Relaxed structures from a DFT study of Si on Sb's site at the Ga core of the 30° Shockley partial in GaSb (F-43m)

They can include metastable forms and reference structures, such as a clean host or a free molecule. Learned potentials proposed many of the starting structures, and made any amorphous part.

The defect in the dipole's cell (Ga288Sb287Si, charge -1), relaxed in r2SCAN:
576
Lattice="23.1983 -21.2788 1.0439 21.9976 21.2788 -0.9209 0 0 17.3492" pbc="T T T"
Sb 13.514 10.186 -0.386
Ga 31.075 11.064 -0.313
Sb 18.608 6.637 -0.197
Sb 26.131 6.617 -0.166
Ga 21.12 7.51 -0.163
Ga 28.625 7.499 -0.223
Sb 21.087 10.166 -0.176
Sb 28.592 10.153 -0.227
Ga 23.594 11.045 -0.171
Ga 16.04 11.057 -0.248
Sb 16.065 13.72 -0.217
Ga 26.092 14.589 -0.163
Sb 23.714 3.078 -0.079
Ga 18.677 3.983 -0.126
Ga 26.209 3.963 -0.106
Sb 23.592 13.703 -0.132
Ga 18.588 14.596 -0.143
Sb 26.118 17.245 -0.084
Sb 18.65 17.254 -0.053
Ga 21.173 18.154 -0.026
Ga 16.466 0.45 0.059
Ga 23.841 0.423 0.056
Sb 14.022 -0.48 0.15
Ga 14.04 -3.144 0.305
Sb 31.671 -7.469 0.466
Ga 11.61 -6.827 0.502
Ga 34.193 -6.552 0.532
Sb 11.63 -4.213 0.509
Sb 34.183 -3.869 0.467
Ga 29.187 -3.171 0.463
Sb 9.079 -7.582 0.641
Ga 6.607 -3.128 0.774
Ga 36.735 -3.043 0.941
Sb 6.649 -0.449 0.935
Ga 4.212 0.485 1.047
Sb 44.592 -0.458 1.183
Ga 42.114 0.445 1.249
Sb 4.566 3.127 1.305
Sb 36.927 -0.397 1.41
Ga 7.121 3.998 1.375
Sb 7.179 6.66 1.478
Ga 37.304 4.045 1.623
Sb 37.35 6.686 1.658
Ga 9.716 7.515 1.692
Sb 12.361 3.049 1.832
Sb 34.822 3.198 1.824
Ga 32.36 7.559 1.798
Sb 32.341 10.2 1.826
Ga 12.252 11.111 1.753
Ga 14.869 3.979 1.949
Sb 14.812 6.638 1.863
Sb 29.887 6.629 1.935
Sb 17.31 10.178 1.935
Sb 10.368 -0.672 2.004
Ga 29.947 3.972 2.002
Sb 22.377 6.622 2.015
Ga 17.331 7.519 1.957
Ga 24.88 7.499 2.005
Sb 24.843 10.155 1.994
Ga 27.341 11.035 1.951
Ga 19.827 11.054 1.99
Sb 19.838 13.712 2.029
Sb 27.331 13.688 1.985
Ga 22.348 14.596 2.048
Sb 32.505 -0.484 2.124
Sb 19.947 3.09 2.067
Sb 27.466 3.074 2.062
Ga 22.451 3.967 2.077
Sb 22.398 17.254 2.136
Ga 24.905 18.153 2.113
Sb 25.146 -0.465 2.21
Ga 20.104 0.44 2.242
Ga 27.646 0.417 2.162
Ga 22.763 -17.261 2.349
Sb 17.615 -0.45 2.289
Ga 12.737 0.441 2.263
Sb 20.26 -18.166 2.383
Sb 22.835 -14.605 2.429
Ga 25.347 -13.71 2.44
Ga 22.835 -6.639 2.439
Sb 22.783 -3.986 2.369
Ga 17.76 -3.104 2.395
Ga 25.295 -3.123 2.372
Ga 17.843 -13.711 2.495
Sb 17.853 -11.06 2.521
Sb 25.38 -11.05 2.472
Ga 20.351 -10.175 2.473
Ga 27.896 -10.15 2.518
Sb 20.332 -7.522 2.455
Sb 27.916 -7.493 2.491
Ga 15.316 -6.662 2.536
Sb 15.277 -4.007 2.483
Si 30.347 -3.984 2.491
Ga 32.637 -3.144 2.502
Ga 30.386 -6.414 2.56
Ga 10.338 -3.262 2.615
Sb 32.938 -11.084 2.686
Ga 12.849 -10.223 2.661
Sb 12.836 -7.58 2.694
Sb 35.463 -7.491 2.742
Ga 34.785 0.677 2.658
Ga 7.825 -6.714 2.827
Sb 7.842 -4.07 2.888
Ga 37.996 -6.654 2.983
Ga 8.112 0.458 2.993
Sb 38.05 -3.993 3.074
Ga 40.599 -3.13 3.169
Sb 3.047 -0.456 3.22
Ga 0.573 0.457 3.287
Sb 40.882 -0.474 3.402
Ga 38.412 0.388 3.507
Sb 8.432 3.074 3.529
Sb 38.533 3.081 3.734
Ga 36.109 7.555 3.846
Ga 10.999 3.892 3.923
Sb 10.994 6.583 3.893
Ga 33.62 4.16 3.981
Sb 33.589 6.77 3.978
Ga 13.516 7.508 4.005
Sb 13.514 10.186 3.95
Ga 31.093 11.052 4.021
Sb 18.601 6.63 4.142
Ga 28.636 7.513 4.11
Sb 28.598 10.165 4.109
Ga 16.037 11.065 4.091
Sb 16.054 13.73 4.123
Sb 16.154 3.091 4.162
Sb 31.207 3.078 4.152
Ga 18.671 3.973 4.216
Ga 26.213 3.96 4.225
Sb 26.143 6.617 4.17
Ga 21.114 7.507 4.176
Sb 21.087 10.165 4.16
Ga 23.595 11.048 4.166
Sb 23.603 13.707 4.203
Ga 18.579 14.597 4.201
Ga 26.107 14.595 4.172
Sb 26.155 17.255 4.249
Ga 31.266 0.392 4.29
Sb 23.719 3.081 4.255
Sb 18.632 17.255 4.297
Ga 21.152 18.152 4.319
Ga 29.153 -3.174 4.433
Sb 21.402 -0.452 4.396
Sb 28.812 -0.508 4.373
Ga 16.298 0.446 4.428
Ga 23.892 0.428 4.367
Sb 23.996 -18.158 4.511
Ga 26.518 -17.254 4.526
Ga 21.52 -3.106 4.527
Sb 13.794 -0.475 4.545
Ga 19.015 -17.273 4.571
Sb 19.082 -14.615 4.644
Sb 26.596 -14.597 4.613
Ga 21.581 -13.722 4.606
Sb 21.601 -11.065 4.638
Ga 24.107 -10.176 4.635
Sb 24.096 -7.523 4.616
Ga 19.079 -6.644 4.626
Ga 26.606 -6.637 4.629
Sb 19.025 -3.991 4.562
Sb 26.594 -3.986 4.552
Ga 14.012 -3.125 4.646
Ga 29.119 -13.709 4.679
Sb 29.159 -11.046 4.699
Ga 16.605 -10.182 4.7
Sb 16.585 -7.532 4.69
Sb 31.676 -7.463 4.724
Sb 34.206 -3.871 4.716
Sb 14.119 -11.089 4.795
Ga 31.678 -10.136 4.816
Ga 11.548 -6.652 4.848
Ga 34.197 -6.547 4.87
Sb 11.524 -3.981 4.862
Sb 9.073 -7.577 4.978
Ga 6.667 -3.141 5.104
Ga 36.773 -3.091 5.239
Sb 6.916 -0.474 5.211
Ga 34.883 0.687 5.173
Ga 4.415 0.457 5.337
Sb 44.506 -0.458 5.554
Ga 42.026 0.447 5.635
Sb 4.594 3.116 5.631
Sb 37.17 -0.472 5.689
Ga 7.137 3.989 5.693
Sb 7.191 6.654 5.801
Ga 37.337 4.055 5.917
Sb 37.362 6.694 5.991
Ga 9.722 7.517 6.019
Sb 34.869 3.19 6.071
Ga 12.253 11.109 6.09
Sb 12.322 3.029 6.189
Sb 14.8 6.622 6.206
Ga 32.353 7.569 6.18
Sb 32.339 10.207 6.185
Ga 14.85 3.955 6.294
Ga 29.94 3.975 6.297
Sb 22.38 6.622 6.35
Sb 29.88 6.632 6.274
Ga 17.322 7.508 6.294
Ga 24.882 7.498 6.337
Sb 17.308 10.17 6.269
Sb 24.842 10.153 6.33
Ga 19.826 11.047 6.326
Ga 27.34 11.031 6.29
Sb 27.325 13.682 6.329
Sb 32.734 -0.395 6.399
Sb 19.953 3.09 6.402
Sb 27.462 3.067 6.398
Ga 22.456 3.967 6.413
Sb 19.843 13.706 6.361
Ga 22.353 14.594 6.38
Ga 24.915 18.159 6.437
Ga 20.132 0.44 6.537
Ga 27.592 0.406 6.528
Sb 22.408 17.253 6.462
Sb 17.649 -0.455 6.559
Sb 25.105 -0.465 6.574
Sb 20.243 -18.165 6.725
Ga 22.751 -17.262 6.691
Sb 22.786 -3.988 6.708
Ga 17.762 -3.108 6.719
Ga 25.298 -3.116 6.695
Sb 22.826 -14.606 6.769
Ga 17.853 -13.706 6.827
Ga 25.337 -13.71 6.78
Sb 25.373 -11.053 6.808
Ga 20.354 -10.173 6.812
Sb 20.331 -7.521 6.799
Sb 27.894 -7.506 6.819
Ga 22.834 -6.641 6.778
Sb 15.28 -4.011 6.802
Sb 30.365 -3.953 6.764
Ga 32.883 -3.038 6.829
Ga 12.57 0.424 6.764
Sb 17.856 -11.056 6.861
Ga 27.89 -10.164 6.856
Ga 15.322 -6.665 6.861
Ga 30.42 -6.611 6.891
Sb 32.938 -11.081 7.012
Ga 12.849 -10.226 6.962
Sb 12.839 -7.585 6.959
Sb 35.466 -7.494 7.074
Ga 10.307 -3.258 7.141
Ga 7.819 -6.725 7.171
Ga 37.994 -6.647 7.334
Sb 7.817 -4.085 7.261
Sb 38.03 -3.983 7.432
Ga 40.575 -3.117 7.518
Sb 3.104 -0.449 7.481
Ga 7.939 0.483 7.5
Ga 0.627 0.458 7.564
Sb 10.291 -0.665 7.754
Sb 40.759 -0.453 7.797
Ga 38.269 0.479 7.939
Sb 8.393 3.095 7.885
Sb 38.506 3.139 8.085
Sb 10.983 6.59 8.233
Ga 36.107 7.562 8.181
Ga 10.977 3.903 8.272
Ga 33.639 4.001 8.294
Sb 33.624 6.66 8.303
Ga 13.51 7.507 8.343
Sb 13.515 10.184 8.286
Sb 28.592 10.152 8.448
Ga 16.041 11.057 8.426
Ga 31.075 11.063 8.361
Ga 31.408 0.467 8.546
Sb 16.174 3.088 8.497
Sb 31.175 3.112 8.479
Ga 18.678 3.983 8.549
Sb 18.608 6.637 8.478
Sb 26.133 6.614 8.508
Ga 21.12 7.511 8.512
Ga 28.626 7.499 8.451
Sb 21.087 10.166 8.499
Ga 23.594 11.045 8.504
Sb 16.067 13.721 8.455
Sb 23.592 13.703 8.543
Ga 18.59 14.596 8.531
Ga 26.092 14.589 8.511
Sb 23.715 3.078 8.595
Ga 26.211 3.958 8.561
Sb 26.118 17.245 8.591
Sb 18.652 17.255 8.619
Ga 21.175 18.154 8.649
Sb 21.348 -0.453 8.746
Sb 28.916 -0.456 8.684
Ga 16.467 0.45 8.734
Ga 23.84 0.424 8.723
Sb 24.008 -18.159 8.839
Sb 14.022 -0.48 8.825
Ga 19.013 -17.269 8.916
Ga 26.529 -17.258 8.851
Sb 26.6 -14.602 8.94
Ga 21.579 -13.721 8.947
Sb 19.012 -3.988 8.9
Sb 26.564 -3.986 8.898
Ga 21.511 -3.106 8.863
Ga 29.081 -3.107 8.918
Sb 19.077 -14.61 8.985
Ga 29.127 -13.726 9.009
Sb 21.604 -11.064 8.976
Sb 29.159 -11.06 9.035
Ga 16.593 -10.185 9.038
Ga 24.111 -10.176 8.975
Sb 16.569 -7.533 9.031
Sb 24.102 -7.521 8.953
Ga 19.065 -6.642 8.965
Ga 26.617 -6.642 8.974
Ga 14.04 -3.143 8.98
Sb 14.096 -11.067 9.133
Sb 31.69 -7.496 9.101
Sb 34.221 -3.877 9.099
Ga 31.683 -10.17 9.16
Ga 11.61 -6.828 9.176
Ga 34.209 -6.561 9.206
Sb 11.63 -4.214 9.184
Sb 9.079 -7.583 9.316
Ga 6.607 -3.129 9.448
Ga 36.763 -3.043 9.603
Sb 6.649 -0.45 9.609
Ga 4.212 0.484 9.722
Sb 44.592 -0.458 9.856
Ga 42.115 0.445 9.921
Sb 4.566 3.125 9.98
Ga 7.122 3.995 10.049
Sb 36.93 -0.395 10.082
Sb 7.179 6.656 10.153
Ga 37.313 4.052 10.297
Sb 37.353 6.691 10.332
Ga 9.717 7.508 10.367
Ga 12.255 11.102 10.428
Sb 12.361 3.05 10.507
Sb 34.829 3.215 10.499
Sb 14.812 6.638 10.538
Ga 32.36 7.56 10.472
Sb 32.341 10.2 10.501
Ga 14.87 3.978 10.624
Sb 29.887 6.629 10.61
Ga 17.331 7.519 10.631
Sb 17.31 10.178 10.61
Ga 27.341 11.036 10.625
Sb 10.368 -0.672 10.678
Sb 19.948 3.089 10.742
Sb 27.467 3.079 10.739
Ga 29.95 3.972 10.677
Sb 22.378 6.621 10.69
Ga 24.881 7.497 10.679
Sb 24.844 10.153 10.669
Ga 19.827 11.054 10.665
Sb 19.839 13.713 10.704
Sb 27.331 13.688 10.66
Ga 22.349 14.597 10.723
Sb 32.517 -0.44 10.804
Ga 27.634 0.423 10.841
Ga 22.452 3.967 10.752
Sb 22.397 17.254 10.812
Ga 24.904 18.153 10.789
Sb 25.139 -0.46 10.886
Ga 12.737 0.441 10.938
Ga 20.105 0.439 10.917
Ga 22.762 -17.264 11.023
Sb 22.78 -3.987 11.045
Sb 17.616 -0.45 10.963
Sb 20.26 -18.167 11.057
Sb 22.832 -14.609 11.104
Ga 25.343 -13.72 11.115
Sb 25.37 -11.063 11.147
Ga 20.352 -10.175 11.147
Sb 20.333 -7.522 11.13
Ga 22.837 -6.641 11.114
Ga 17.763 -3.104 11.07
Ga 25.287 -3.112 11.05
Ga 17.846 -13.709 11.169
Sb 17.854 -11.058 11.195
Ga 27.887 -10.18 11.193
Sb 27.88 -7.523 11.167
Ga 15.316 -6.661 11.211
Ga 30.398 -6.636 11.247
Sb 15.278 -4.007 11.157
Sb 30.351 -3.978 11.155
Ga 32.862 -3.059 11.201
Ga 12.849 -10.222 11.336
Ga 10.338 -3.262 11.29
Ga 34.805 0.701 11.339
Sb 32.94 -11.092 11.36
Sb 12.836 -7.579 11.369
Sb 35.474 -7.498 11.413
Ga 7.825 -6.714 11.502
Sb 7.842 -4.07 11.562
Ga 38.006 -6.653 11.657
Sb 38.06 -3.992 11.747
Ga 8.111 0.457 11.668
Ga 40.607 -3.129 11.843
Sb 3.048 -0.456 11.895
Ga 0.573 0.457 11.962
Sb 40.885 -0.473 12.076
Ga 38.416 0.39 12.179
Sb 8.432 3.073 12.204
Sb 38.535 3.083 12.409
Ga 36.11 7.556 12.521
Ga 10.999 3.892 12.599
Sb 10.993 6.583 12.571
Sb 13.515 10.183 12.627
Ga 33.622 4.165 12.66
Sb 33.588 6.774 12.654
Ga 13.516 7.505 12.68
Ga 31.093 11.052 12.696
Sb 16.154 3.09 12.836
Sb 31.207 3.084 12.832
Sb 18.601 6.63 12.816
Sb 26.144 6.616 12.846
Ga 28.636 7.513 12.785
Sb 21.087 10.165 12.835
Sb 28.598 10.165 12.783
Ga 23.595 11.048 12.84
Ga 16.038 11.064 12.767
Sb 16.056 13.73 12.8
Ga 26.107 14.595 12.847
Sb 23.719 3.081 12.931
Ga 18.671 3.973 12.89
Ga 26.214 3.957 12.908
Ga 21.114 7.507 12.85
Sb 23.603 13.707 12.877
Ga 18.58 14.598 12.877
Sb 26.155 17.255 12.924
Ga 31.279 0.399 12.99
Sb 18.63 17.256 12.976
Ga 21.15 18.152 12.996
Sb 21.402 -0.453 13.072
Sb 28.809 -0.465 13.071
Ga 16.298 0.445 13.102
Ga 23.892 0.429 13.051
Sb 23.996 -18.159 13.186
Ga 19.017 -17.273 13.246
Ga 26.518 -17.256 13.201
Sb 19.028 -3.991 13.238
Sb 26.554 -3.995 13.248
Ga 21.525 -3.106 13.209
Sb 13.795 -0.475 13.219
Sb 19.082 -14.614 13.319
Sb 26.594 -14.6 13.288
Ga 21.581 -13.722 13.282
Sb 21.6 -11.064 13.313
Ga 24.108 -10.179 13.312
Sb 24.095 -7.524 13.294
Ga 19.08 -6.644 13.301
Ga 26.609 -6.649 13.327
Ga 14.013 -3.125 13.32
Ga 29.066 -3.109 13.309
Ga 29.119 -13.716 13.355
Sb 29.157 -11.053 13.378
Ga 16.605 -10.181 13.375
Sb 16.585 -7.532 13.365
Sb 31.695 -7.494 13.446
Sb 34.239 -3.878 13.445
Sb 14.12 -11.088 13.47
Ga 31.683 -10.168 13.501
Ga 11.548 -6.652 13.523
Ga 34.217 -6.563 13.543
Sb 11.525 -3.981 13.536
Sb 9.072 -7.577 13.653
Ga 6.667 -3.141 13.779
Ga 36.806 -3.085 13.922
Sb 6.916 -0.474 13.886
Ga 34.887 0.692 13.854
Ga 4.415 0.457 14.013
Sb 44.506 -0.457 14.23
Ga 42.026 0.447 14.311
Sb 4.594 3.115 14.307
Sb 37.176 -0.465 14.365
Ga 7.137 3.989 14.368
Sb 7.191 6.653 14.479
Ga 37.339 4.057 14.594
Sb 34.871 3.194 14.749
Sb 37.362 6.695 14.667
Ga 9.721 7.516 14.7
Ga 12.253 11.107 14.766
Sb 12.322 3.029 14.864
Sb 14.8 6.621 14.881
Sb 29.879 6.634 14.949
Ga 32.352 7.57 14.858
Sb 17.308 10.17 14.944
Sb 32.339 10.207 14.861
Ga 14.85 3.954 14.969
Ga 29.938 3.977 14.979
Sb 22.38 6.622 15.024
Ga 17.322 7.508 14.969
Ga 24.882 7.499 15.012
Sb 24.842 10.153 15.004
Ga 19.826 11.047 15.001
Ga 27.34 11.031 14.965
Sb 19.843 13.705 15.037
Sb 27.326 13.682 15.004
Sb 32.74 -0.387 15.096
Sb 19.953 3.09 15.077
Sb 27.462 3.067 15.085
Ga 22.455 3.967 15.089
Ga 22.353 14.594 15.054
Sb 22.408 17.253 15.137
Ga 24.915 18.159 15.112
Sb 17.649 -0.455 15.234
Ga 20.131 0.44 15.214
Ga 27.593 0.407 15.247
Sb 25.106 -0.466 15.256
Sb 20.243 -18.165 15.401
Ga 22.751 -17.262 15.367
Sb 22.826 -14.606 15.445
Sb 22.788 -3.987 15.394
Ga 17.762 -3.108 15.394
Ga 25.301 -3.116 15.414
Ga 12.57 0.424 15.439
Ga 17.853 -13.705 15.502
Ga 25.337 -13.71 15.456
Sb 17.856 -11.055 15.536
Sb 25.372 -11.053 15.485
Ga 20.354 -10.173 15.489
Ga 27.889 -10.163 15.535
Sb 20.331 -7.52 15.474
Sb 27.895 -7.505 15.513
Ga 15.322 -6.665 15.536
Ga 22.834 -6.64 15.459
Sb 15.28 -4.011 15.476
Sb 30.364 -3.947 15.536
Ga 32.882 -3.03 15.537
Ga 12.849 -10.226 15.637
Sb 12.839 -7.585 15.633
Ga 30.421 -6.608 15.594
Sb 32.937 -11.081 15.705
Sb 35.465 -7.495 15.76
Ga 7.819 -6.725 15.846
Ga 10.307 -3.257 15.816
Sb 7.818 -4.084 15.936
Ga 37.993 -6.648 16.01
Sb 38.023 -3.985 16.124
Ga 40.57 -3.117 16.199
Sb 3.104 -0.449 16.156
Ga 0.626 0.459 16.239
Ga 7.938 0.483 16.175
Sb 10.29 -0.665 16.43
Sb 40.76 -0.453 16.473
Ga 38.27 0.478 16.62
Sb 8.393 3.096 16.561
Sb 38.505 3.138 16.761
Ga 10.977 3.903 16.947
Sb 10.983 6.59 16.911
Ga 36.106 7.561 16.856
Ga 33.635 3.999 16.973
Sb 33.624 6.658 16.979
Ga 13.509 7.509 17.018
Ga 31.391 0.465 17.245
Sb 16.173 3.088 17.172
Sb 31.171 3.11 17.155
Sb 21.347 -0.453 17.422
Sb 28.924 -0.513 17.377
Sb 24.008 -18.158 17.514
Ga 26.529 -17.256 17.526
Ga 21.507 -3.106 17.544
Ga 19.012 -17.269 17.592
Sb 26.601 -14.6 17.616
Ga 21.578 -13.72 17.623
Sb 24.105 -7.517 17.629
Ga 19.064 -6.642 17.64
Sb 19.01 -3.988 17.576
Sb 26.618 -3.974 17.592
Sb 19.077 -14.611 17.66
Ga 29.126 -13.721 17.685
Sb 21.605 -11.063 17.652
Sb 29.159 -11.056 17.714
Ga 16.593 -10.186 17.714
Ga 24.112 -10.172 17.652
Sb 16.569 -7.533 17.705
Ga 26.615 -6.627 17.671
Sb 14.096 -11.067 17.808
Ga 31.675 -10.145 17.845
